rutile chromium dioxide [P42/mnm] | PBEsol (remark: not the ground state) | theoretical band gap 0.00 eV
cubic RuTi3 [Fm-3m] | vdW-DF | theoretical band gap 0.00 eV
tetragonal Pb6SiGeO2 [P4/mmm] | HISS | theoretical band gap 0.00 eV
orthorhombic Co3NiSi8 [Cmmm], under biaxial strain of -2.4% in the (001) plane, other dimensions fixed | r2SCAN | theoretical band gap 0.00 eV
hexagonal Ti7P3 [P63mc], same cell size and shape as Sc7P3 | r2SCAN | theoretical band gap 0.00 eV
CuNb13O33 [C2/m], +4.5% biaxial strain in the (100) plane, other dimensions held | HSE06 | theoretical band gap 2.06 eV
orthorhombic Ti4MgCaO10 [Amm2] | HSE06 | theoretical band gap 4.66 eV
hexagonal platinum monogermanide (PtGe) [P-6m2] | WC (remark: doubtful: it relaxed to a cell whose proportions differ from the given one's by over 8%) | theoretical band gap 0.00 eV; vs experiment: PtGe (B31, Pnma): band gap = 0 eV (a metal, no gap)
triclinic C6F8O4 [P-1], at 3 gigapascals | TPSSh | theoretical band gap 3.94 eV
cubic Laves phase Al2Pu | WC (remark: not the ground state) | theoretical band gap 0.00 eV; vs experiment: band gap = 0 eV (MgCu2 type, metallic, no gap)
IrPt5 [C2/m], at 16 GPa | HSE12 | theoretical band gap 0.00 eV
trigonal Zn2Au2Ca3Sb4 [P-3m1], -1.2% (0001) biaxial strain | HSE06 | theoretical band gap 0.00 eV
A15 IrV3 [Pm-3n], under +4.5% shear between [110] and [001] | PBEsol+DMFT | theoretical band gap 0.00 eV; vs experiment: unstrained IrV3 (A15, Pm-3n): band gap = 0 eV (a metal, no gap)
monoclinic Os2Y2CGe2 [C2/m] | BEEF-vdW | theoretical band gap 0.00 eV
monoclinic Ag3Rb2KO6 [C2/m], ordering with C2/m symmetry, 67% of pairs unlike | mBJ | theoretical band gap 2.00 eV
trigonal Al2CrTa3C2 [P3m1] | PBEsol+DMFT | theoretical band gap 0.00 eV